First-principles data

Ge–H bond breaking by F⁻ attack on Ge(SiH₃)F₂-H in water (cluster model for SiGe) (associative pathway, 3 additional explicit waters, etchant concentration 1 mol/L) was studied in ωB97M-V/SMD//B3LYP-D4 (remark: this method missed its lab check), where its Gibbs free energy of the reactant complex relative to the separated reactants at 25 °C equals 33.1 kJ/mol, its free energy ΔG of the reaction intermediate referenced to infinitely separated reactants (adduct, 25 °C) equals 4.9 kJ/mol, its Gibbs energy of the second transition state relative to the separated reactants (Ge-O forms, Ge-H breaks and 3 H transfers, 25 °C) equals 138.2 kJ/mol and its relative Gibbs energy of the post-reaction complex (25 °C, separated reactants as zero) equals -28.7 kJ/mol.
Within LC-ωPBE-D3(BJ)/SMD//B3LYP-D4, the aqueous cleavage of the Hf-O bond of Hf(OH)3-OSi(OH)3 (a cluster model of a silicate of Hf) by acid hydrolysis with H3O⁺ (3 more waters included explicitly, 1 mol dm⁻³ etchant, proceeds by hydrolysis) (remark: this method missed its lab check; includes the metal's uptake of water; the metal may hold too few waters; forms with a further bridge, which can be much lower, were left out) is found to have a Gibbs free energy of the reactant complex relative to the separated reactants at 25 °C of -57.3 kJ/mol, a Gibbs free energy of activation for Hf–O bond cleavage at 25 °C relative to the separated reactants of 5.6 kJ/mol and a relative Gibbs energy of the post-reaction complex (25 °C, separated reactants as zero) of -36.8 kJ/mol.
the aqueous cleavage of the Si-O bond of SiF2-O in the ring SiF2O(SiH2O)2 (a cluster model of strained SiO2) by water (helped by H3PO4) (associative pathway, 3 additional explicit waters, etchant concentration 1 mol/L) was studied in PBE0-D3(BJ)/SMD//B3LYP-D4 (remark: this method missed its lab check), where its Gibbs free energy of the reactant complex relative to the separated reactants at 25 °C equals 20.6 kJ/mol, its Gibbs free energy change at 25 °C from the separated reactants to transition state 1 (Si-O bond-forming step) equals 52.9 kJ/mol, its Gibbs free energy of the first intermediate (adduct) relative to the separated reactants at 25 °C equals 34.0 kJ/mol, its relative free energy at 25 °C of the adduct formed as the second intermediate, with the sum of the isolated reactants set to zero equals 39.7 kJ/mol and its relative Gibbs energy of the post-reaction complex (25 °C, separated reactants as zero) equals 5.5 kJ/mol.
Within LC-ωPBE-D3(BJ)/SMD//B3LYP-D4, the aqueous cleavage of the B-O bond of [B(OH)3-OSiH3]⁻ (a cluster model of borosilicate glass) by H3PO4 (3 further explicit waters, etchant at 1 mol/L, dissociative path) (remark: this method missed its lab check) is found to have a Gibbs free energy of the reactant complex relative to the separated reactants at 25 °C of -12.1 kJ/mol, a Gibbs energy of the first transition state relative to the separated reactants (B-O breaks, 25 °C) of 8.3 kJ/mol, a G_INT − ΣG(isolated reactants) at 25 °C for the bond-broken intermediate with the vacated site unoccupied of -33.3 kJ/mol, a G_rel(TS2) at 25 °C (B–O bond making, isolated reactants = 0) of 5.3 kJ/mol and a relative Gibbs energy of the post-reaction complex (25 °C, separated reactants as zero) of -7.4 kJ/mol.
Within LC-ωPBE-D3(BJ)/SMD//B3LYP-D4, Y-O bond scission by aqueous HF₂⁻ in Y(OH)₂(H₂O)-OSi(OH)₃ (a model cluster for Y silicate) (3 additional explicit H₂O, etchant at 1 mol L⁻¹, path starting with binding of the new group at the metal center) (remark: this method missed its lab check; includes the metal's uptake of water; the metal may hold too few waters; forms with a further bridge, which can be much lower, were left out) is found to have a Gibbs free energy of the reactant complex relative to the separated reactants at 25 °C of -62.6 kJ/mol, a Gibbs free energy change at 25 °C from the separated reactants to transition state 1 (Y-F bond-forming step) of -54.8 kJ/mol, a ΔG of the first intermediate (bond unbroken, new non-aqua ligand on the metal) vs. separated reactants at 25 °C of -87.2 kJ/mol, a G_rel(TS2) at 25 °C (Y–F bond making, isolated reactants = 0) of -64.8 kJ/mol, a ΔG(IM2) relative to isolated reactants (bond unbroken, new metal-bound group other than H₂O, T = 25 °C) of -103.1 kJ/mol and a relative free energy of TS3 (2 H transfers, 25 °C, isolated reactants = 0) of -86.9 kJ/mol.
aqueous Sc-O scission with the HF/H₃O⁺ pair as the etchant (Sc(OH)F(H₂O)-OSc(OH)₂(H₂O) cluster for Sc₂O₃) (3 extra explicit H2O, [preassociated etchant] = 1 M, via initial coordination of the entering group to the metal) was studied in PBE0-D3(BJ)/SMD//B3LYP-D4 (remark: this method missed its lab check; includes the metal's uptake of water; the metal may hold too few waters; forms with a further bridge, which can be much lower, were left out), where its Gibbs free energy of the reactant complex relative to the separated reactants at 25 °C equals -131.1 kJ/mol, its Gibbs free energy change at 25 °C from the separated reactants to transition state 1 (Sc-F bond-forming step) equals -122.2 kJ/mol, its intermediate free energy referenced to the free reactants (bond not yet broken, entering group other than water bonded to the metal, 25 °C) equals -169.7 kJ/mol, its Gibbs free energy of TS2 (Sc–O bond cleavage) relative to the separated reactants at 25 °C equals -127.4 kJ/mol and its relative Gibbs energy of the post-reaction complex (25 °C, separated reactants as zero) equals -152.0 kJ/mol.
Within r²SCAN-D4/SMD//B3LYP-D4, the aqueous cleavage of the Si-O bond of SiF3-OGe(OH)3 (a cluster model of SiGe's oxide) by acid hydrolysis with H3O⁺ (3 further explicit waters, etchant at 1 mol/L, associative path) (remark: this method missed its lab check; probably too high, as the hydronium must stay beside the bond) is found to have a Gibbs free energy of the reactant complex relative to the separated reactants at 25 °C of 29.7 kJ/mol, a Gibbs free energy change at 25 °C from the separated reactants to transition state 1 (Si-O bond-forming step) of 47.0 kJ/mol, a Gibbs free energy of the first intermediate (adduct) relative to the separated reactants at 25 °C of 35.1 kJ/mol, a Gibbs free energy of the second transition state (H transfer) relative to the separated reactants at 25 °C of 42.1 kJ/mol, a relative free energy at 25 °C of the adduct formed as the second intermediate, with the sum of the isolated reactants set to zero of 47.4 kJ/mol and a Gibbs energy of the third reaction intermediate (adduct) minus the summed Gibbs energies of the individual reactants at 25 °C of 41.5 kJ/mol.
the aqueous reaction of HCl with Si(NH₂)₂(OH)–NHSiH₃ (a molecular model of silicon nitride) to cleave the Si–N linkage (associative route in 1 M pre-associated etchant with 3 extra explicit solvent waters) was studied in ωB97M-V/C-PCM//B3LYP-D4 (remark: this method missed its lab check), where its Gibbs free energy of the reactant complex relative to the separated reactants at 25 °C equals -38.8 kJ/mol, its ΔG_TS1 vs. isolated reactants (Si–O bond making plus 3 H transfers, T = 25 °C) equals 27.4 kJ/mol, its Gibbs free energy of the first intermediate (adduct) relative to the separated reactants at 25 °C equals -87.4 kJ/mol, its Gibbs free energy of TS2 (3 H transfers) relative to the separated reactants at 25 °C equals 5.8 kJ/mol, its relative free energy at 25 °C of the adduct formed as the second intermediate, with the sum of the isolated reactants set to zero equals -57.8 kJ/mol and its free-energy change at 25 °C on going from the isolated reactants to the third transition state (formation of the Si-Cl bond) equals 21.3 kJ/mol.
Within r²SCAN-D4/SMD//B3LYP-D4, the aqueous cleavage of the Si-O bond of Si(CH3)3-OSiH3 (a cluster model of a low-k organosilicate) by H2O2 (keeping its O-O bond) (associative pathway, 3 additional explicit waters, etchant concentration 1 mol/L) (remark: this method missed its lab check) is found to have a Gibbs free energy of the reactant complex relative to the separated reactants at 25 °C of 27.1 kJ/mol, a free energy ΔG of the reaction intermediate referenced to infinitely separated reactants (adduct, 25 °C) of 122.9 kJ/mol and a relative Gibbs energy of the post-reaction complex (25 °C, separated reactants as zero) of 38.4 kJ/mol.
Within LC-ωPBE-D3(BJ)/SMD//B3LYP-D4, the TaO(OH)₂-NHTaO(OH)₂ + HF/H₃O⁺ reaction (aq, Ta–N cleavage, cluster model of oxidized Ta nitride surface) (3 extra explicit H2O, [preassociated etchant] = 1 M, via initial coordination of the entering group to the metal) (remark: this method missed its lab check; includes the metal's uptake of water; the metal may hold too few waters; forms with a further bridge, which can be much lower, were left out) is found to have a Gibbs free energy of the reactant complex relative to the separated reactants at 25 °C of -127.7 kJ/mol, a G_rel of the Ta–F bond-forming, H-transfer transition state TS1 (25 °C, zero at separated reactants) of -115.3 kJ/mol, an intermediate free energy referenced to the free reactants (bond not yet broken, entering group other than water bonded to the metal, 25 °C) of -179.4 kJ/mol, a Gibbs free energy of TS2 (Ta–N bond cleavage) relative to the separated reactants at 25 °C of -121.6 kJ/mol and a relative Gibbs energy of the post-reaction complex (25 °C, separated reactants as zero) of -230.8 kJ/mol.
Si–O bond cleavage in Si(OSiH₃)₃-OH (a cluster model of SiO₂) by H₃PO₄ in aqueous solution (associative pathway, 3 additional explicit waters, etchant concentration 1 mol/L) was studied in PBE0-D3(BJ)/SMD//B3LYP-D4 (remark: this method missed its lab check), where its Gibbs free energy of the reactant complex relative to the separated reactants at 25 °C equals 16.4 kJ/mol, its Gibbs free energy change at 25 °C from the separated reactants to transition state 1 (Si-O bond-forming step) equals 58.3 kJ/mol, its Gibbs free energy of the first intermediate (adduct) relative to the separated reactants at 25 °C equals 51.6 kJ/mol, its Gibbs free energy of the second transition state (H transfer) relative to the separated reactants at 25 °C equals 64.2 kJ/mol, its relative free energy at 25 °C of the adduct formed as the second intermediate, with the sum of the isolated reactants set to zero equals 57.1 kJ/mol and its Gibbs free energy change from the isolated reactants to transition state 3 (silicon–oxygen bond scission) at 25 °C equals 61.1 kJ/mol.
F⁻ attack on a Si(OH)F₂-OSiH₃ cluster representing SiO₂ with Si–O bond rupture in aqueous medium (no further explicit waters, etchant at 1 mol/L, associative path) was studied in ωB97M-V/SMD//B3LYP-D4 (remark: this method missed its lab check; with so few waters the separated reactants lie too high, so the etchant seems too reactive), where its Gibbs free energy of the reactant complex relative to the separated reactants at 25 °C equals -59.6 kJ/mol, its G_rel of the Si–F bond-forming, H-transfer transition state TS1 (25 °C, zero at separated reactants) equals -33.6 kJ/mol, its free energy ΔG of the reaction intermediate referenced to infinitely separated reactants (adduct, 25 °C) equals -96.4 kJ/mol, its ΔG_TS2 (Si-O breaking + H transfer, T = 25 °C, relative to the free reactants) equals -3.1 kJ/mol and its relative Gibbs energy of the post-reaction complex (25 °C, separated reactants as zero) equals -51.4 kJ/mol.
the aqueous cleavage of the Si-O bond of Si(OH)2F-OSiH3 (a cluster model of SiO2) by water (helped by acetic acid) (associative pathway, 3 additional explicit waters, etchant concentration 1 mol/L) was studied in PBE0-D3(BJ)/SMD//B3LYP-D4 (remark: this method missed its lab check), where its Gibbs free energy of the reactant complex relative to the separated reactants at 25 °C equals 5.7 kJ/mol, its Gibbs free energy change at 25 °C from the separated reactants to transition state 1 (Si-O bond-forming step) equals 42.1 kJ/mol, its Gibbs free energy of the first intermediate (adduct) relative to the separated reactants at 25 °C equals 33.4 kJ/mol, its Gibbs free energy of TS2 (2 H transfers) relative to the separated reactants at 25 °C equals 44.8 kJ/mol, its relative free energy at 25 °C of the adduct formed as the second intermediate, with the sum of the isolated reactants set to zero equals 46.6 kJ/mol and its Gibbs energy of the third reaction intermediate (adduct) minus the summed Gibbs energies of the individual reactants at 25 °C equals 51.8 kJ/mol.
OH⁻-induced Ge–Ge cleavage of Ge(OH)₃-GeH₃ in water (cluster model for Ge) (associative pathway, 3 additional explicit waters, etchant concentration 1 mol/L) was studied in ωB97M-V/SMD//B3LYP-D4 (remark: this method missed its lab check), where its Gibbs free energy of the reactant complex relative to the separated reactants at 25 °C equals 10.1 kJ/mol, its Gibbs free energy change at 25 °C from the separated reactants to transition state 1 (Ge-O bond-forming step) equals 33.3 kJ/mol, its Gibbs free energy of the first intermediate (adduct) relative to the separated reactants at 25 °C equals 9.2 kJ/mol, its ΔG_TS2 (Ge-Ge breaking, T = 25 °C, relative to the free reactants) equals 63.3 kJ/mol, its free energy of intermediate 2, with the bond cleaved and a new group on the centre, relative to the isolated reactants at 25 °C equals 56.2 kJ/mol and its ΔG(TS3, H transfer) vs. separated reactants at 25 °C equals 77.4 kJ/mol.
the aqueous cleavage of the Si-O bond of Si(OH)2F-OSi(OH)3 (a cluster model of SiO2) by water (helped by ethylenediamine) (3 further explicit waters, etchant at 1 mol/L, associative path) was studied in ωB97M-V/SMD//B3LYP-D4 (remark: this method missed its lab check), where its Gibbs free energy of the reactant complex relative to the separated reactants at 25 °C equals -16.2 kJ/mol, its G_rel of the Si–O bond-forming, H-transfer transition state TS1 (25 °C, zero at separated reactants) equals 19.7 kJ/mol, its free energy ΔG of the reaction intermediate referenced to infinitely separated reactants (adduct, 25 °C) equals -11.4 kJ/mol, its ΔG_TS2 (Si-O breaking + H transfer, T = 25 °C, relative to the free reactants) equals 21.2 kJ/mol and its relative Gibbs energy of the post-reaction complex (25 °C, separated reactants as zero) equals -1.4 kJ/mol.
Within ωB97M-V/C-PCM//B3LYP-D4, Si-N bond breaking by acid hydrolysis (H₃O⁺ in water, Si3N4 cluster model Si(NH₂)₂F-NHSiH₃) (associative pathway, 3 additional explicit waters, etchant concentration 1 mol/L) (remark: this method missed its lab check) is found to have a Gibbs free energy of the reactant complex relative to the separated reactants at 25 °C of -9.7 kJ/mol, a Gibbs free energy change at 25 °C from the separated reactants to transition state 1 (Si-O bond-forming step) of 5.2 kJ/mol, a Gibbs free energy of the first intermediate (adduct) relative to the separated reactants at 25 °C of -9.3 kJ/mol, a Gibbs free energy of the second transition state (H transfer) relative to the separated reactants at 25 °C of -5.9 kJ/mol, a relative free energy at 25 °C of the adduct formed as the second intermediate, with the sum of the isolated reactants set to zero of -10.7 kJ/mol and a Gibbs energy of the third reaction intermediate (adduct) minus the summed Gibbs energies of the individual reactants at 25 °C of -65.1 kJ/mol.
Within ωB97M-V/C-PCM//B3LYP-D4, the aqueous cleavage of the Si-O bond of Si(OSiH3)2F-OSiH3 (a cluster model of SiO2) by water (helped by NH4⁺) (associative pathway, 3 additional explicit waters, etchant concentration 1 mol/L) (remark: this method missed its lab check) is found to have a Gibbs free energy of the reactant complex relative to the separated reactants at 25 °C of 42.3 kJ/mol, a Gibbs free energy change at 25 °C from the separated reactants to transition state 1 (Si-O bond-forming step) of 59.8 kJ/mol, a Gibbs free energy of the first intermediate (adduct) relative to the separated reactants at 25 °C of 53.5 kJ/mol, a relative free energy at 25 °C of the adduct formed as the second intermediate, with the sum of the isolated reactants set to zero of 81.7 kJ/mol, a Gibbs energy of the third reaction intermediate (adduct) minus the summed Gibbs energies of the individual reactants at 25 °C of 72.3 kJ/mol and a relative Gibbs energy of the post-reaction complex (25 °C, separated reactants as zero) of 42.8 kJ/mol.
Within PBE0-D3(BJ)/SMD//B3LYP-D4, the aqueous reaction of H₂SO₄ with Si(NHSiH₃)₂F–NHSiH₃ (a molecular model of silicon nitride) to cleave the Si–N linkage (associative route in 1 M pre-associated etchant with 3 extra explicit solvent waters) (remark: this method missed its lab check) is found to have a Gibbs free energy of the reactant complex relative to the separated reactants at 25 °C of 7.9 kJ/mol, a ΔG_TS1 vs. isolated reactants (Si–O bond making plus 2 H transfers, T = 25 °C) of 26.3 kJ/mol, a free energy ΔG of the reaction intermediate referenced to infinitely separated reactants (adduct, 25 °C) of 4.9 kJ/mol, a Gibbs free energy of TS2 (Si–N bond cleavage) relative to the separated reactants at 25 °C of 21.4 kJ/mol and a relative Gibbs energy of the post-reaction complex (25 °C, separated reactants as zero) of -46.5 kJ/mol.
Within DLPNO-CCSD(T)/CBS//B3LYP-D4 plus ωB97M-V/SMD solvation, the aqueous cleavage of the Si-Cl bond of SiH2(SiH3)-Cl (a cluster model of silicon after a halogen's etch) by acid hydrolysis with H3O⁺ (3 further explicit waters, etchant at 1 mol/L, associative path) (remark: this method missed its lab check; probably too high, as the hydronium must stay beside the bond) is found to have a Gibbs free energy of the reactant complex relative to the separated reactants at 25 °C of 38.9 kJ/mol, a free energy ΔG of the reaction intermediate referenced to infinitely separated reactants (adduct, 25 °C) of 58.2 kJ/mol, a ΔG_TS2 (Si-Cl breaking + H transfer, T = 25 °C, relative to the free reactants) of 77.9 kJ/mol and a relative Gibbs energy of the post-reaction complex (25 °C, separated reactants as zero) of 64.5 kJ/mol.
Within PBE0-D3(BJ)/SMD//B3LYP-D4, Ga–O bond cleavage in Ga(OH)₂(H₂O)-OGa(OH)₂(H₂O) (a cluster model of Ga₂O₃) by H₃PO₄ in aqueous solution (3 additional explicit H₂O, etchant at 1 mol L⁻¹, path starting with binding of the new group at the metal center) (remark: this method missed its lab check; includes the metal's uptake of water; the metal may hold too few waters; forms with a further bridge, which can be much lower, were left out) is found to have a Gibbs free energy of the reactant complex relative to the separated reactants at 25 °C of -18.8 kJ/mol, a Gibbs free energy change at 25 °C from the separated reactants to transition state 1 (Ga-O bond-forming step) of -1.5 kJ/mol, an intermediate free energy referenced to the free reactants (bond not yet broken, entering group other than water bonded to the metal, 25 °C) of -45.6 kJ/mol, a Gibbs free energy of TS2 (Ga–O bond cleavage) relative to the separated reactants at 25 °C of -17.8 kJ/mol and a relative Gibbs energy of the post-reaction complex (25 °C, separated reactants as zero) of -37.4 kJ/mol.
the aqueous cleavage of the Si-H bond of SiH(SiH3)2-H (a cluster model of silicon) by water (1 further explicit water, in pure water, direct path with no adduct) was studied in ωB97M-V/C-PCM//B3LYP-D4 (remark: this method missed its lab check), where its Gibbs free energy of the reactant complex relative to the separated reactants at 25 °C equals 26.2 kJ/mol, its ΔGTS relative to the free reactants at 25 °C (Si–O formed, Si–H broken, 2 H transferred) equals 166.7 kJ/mol and its relative Gibbs energy of the post-reaction complex (25 °C, separated reactants as zero) equals -26.0 kJ/mol.
the aqueous cleavage of the Si-O bond of SiF3-OSi(NH2)3 (a cluster model of silicon oxynitride) by acid hydrolysis with H3O⁺ (3 further explicit waters, etchant at 1 mol/L, associative path) was studied in LC-ωPBE-D3(BJ)/SMD//B3LYP-D4 (remark: this method missed its lab check), where its Gibbs free energy of the reactant complex relative to the separated reactants at 25 °C equals -3.1 kJ/mol, its Gibbs free energy of the first intermediate (adduct) relative to the separated reactants at 25 °C equals -13.0 kJ/mol, its relative free energy at 25 °C of the adduct formed as the second intermediate, with the sum of the isolated reactants set to zero equals -30.6 kJ/mol, its ΔG(TS3, H transfer) vs. separated reactants at 25 °C equals -3.0 kJ/mol, its Gibbs energy of the third reaction intermediate (adduct) minus the summed Gibbs energies of the individual reactants at 25 °C equals -1.4 kJ/mol and its relative Gibbs energy of TS4 (Si-O bond breaking, 25 °C, separated reactants set to zero) equals 4.5 kJ/mol.
Si–N bond cleavage by F⁻ in the silicon nitride cluster model Si(NH₂)F₂-NH₂ in aqueous solution (associative pathway, 3 additional explicit waters, etchant concentration 1 mol/L) was studied in DLPNO-CCSD(T)/CBS//B3LYP-D4 plus ωB97M-V/SMD solvation (remark: this method missed its lab check), where its Gibbs free energy of the reactant complex relative to the separated reactants at 25 °C equals 45.1 kJ/mol, its Gibbs free energy change at 25 °C from the separated reactants to transition state 1 (Si-O bond-forming step) equals 46.8 kJ/mol, its Gibbs free energy of the first intermediate (adduct) relative to the separated reactants at 25 °C equals 41.7 kJ/mol, its Gibbs free energy of TS2 (2 H transfers) relative to the separated reactants at 25 °C equals 61.5 kJ/mol, its relative free energy at 25 °C of the adduct formed as the second intermediate, with the sum of the isolated reactants set to zero equals 33.2 kJ/mol and its Gibbs energy of the third reaction intermediate (adduct) minus the summed Gibbs energies of the individual reactants at 25 °C equals -7.6 kJ/mol.
the aqueous oxidation of the Si-Si bond of Si(OH)3-SiH3 (a cluster model of silicon) by HO2⁻ (1 further explicit water, etchant at 1 mol/L, multistep oxidation) was studied in LC-ωPBE-D3(BJ)/SMD//B3LYP-D4 (remark: this method missed its lab check; with so few waters the separated reactants lie too high, so the etchant seems too reactive), where its Gibbs free energy of the reactant complex relative to the separated reactants at 25 °C equals -9.1 kJ/mol, its Gibbs free energy change at 25 °C from the separated reactants to transition state 1 (Si-O bond-forming step) equals 11.9 kJ/mol, its free energy ΔG of the reaction intermediate referenced to infinitely separated reactants (adduct, 25 °C) equals 1.2 kJ/mol, its ΔG(25 °C) for separated reactants → TS2 (Si–Si and O–O cleavage with Si–O formation and H transfer) equals 42.0 kJ/mol and its relative Gibbs energy of the post-reaction complex (25 °C, separated reactants as zero) equals -543.4 kJ/mol.